Simulation summary

## gas-phase reaction SiH3(OH) → SiH2 + H2O
transition-state theory on PBE0-D3(BJ) results
remark: not checked against measurements
log10 of the high-pressure rate constant in s⁻¹ (200 °C): -21.6
log10 of the high-pressure rate constant in s⁻¹ (300 °C): -15.5
log10 of the high-pressure rate constant in s⁻¹ (400 °C): -11.1

## polar orthorhombic (Pca21) ZrO2 with Ga on 6.25% of the cation sites, Sc on 6.25% of the cation sites and compensating vacancies on 3.12% of the O sites, stress-free, one quasi-random Zr28Ga2Sc2O62 cell, single domain, axis 1 the long one and 3 along the polarization as counted from fluorite
r2SCAN results
remark: not checked against measurements; the polar phase is strongly distorted
elastic constant C11: 281 GPa
elastic constant C22: 371 GPa
elastic constant C33: 371 GPa
elastic constant C23: 131 GPa
elastic constant C13: 97 GPa
elastic constant C12: 125 GPa

## Ge (Fd-3m), ordered alloy with Sn on 1 of 8 Ge sites, neutral Ge7Sn cell of symmetry P-43m, in tension along [111], other stresses relaxed
HSE06 on r²SCAN geometries results
remark: on a coarse k-mesh that may miss the band edges
band gap (from the highest filled to the lowest empty level, so zero if the guest adds carriers, at r2SCAN's highest stress): 0.00 eV

## a free-standing (112) film of 8 cation layers cut from tetragonal (P42/nmc) ZrO2, indexed on a 3.6 × 3.6 × 5.2 Å cell, with 1 × (O replaced by 2 F) on each face per 37 Å² cell
r²SCAN+rVV10 results
remark: not checked against measurements; it may have no barrier to the lower form; only metastable
change from the bulk in the spacing between cation layers 1 and 2 (counted from the surface, mean of both faces): -10.3 %
change from the bulk in the spacing between cation layers 2 and 3 (counted from the surface, mean of both faces): 6.0 %
change from the bulk in the spacing between cation layers 3 and 4 (counted from the surface, mean of both faces): -1.2 %
change from the bulk in the spacing between cation layers 4 and 5 (counted from the surface, mean of both faces): 1.0 %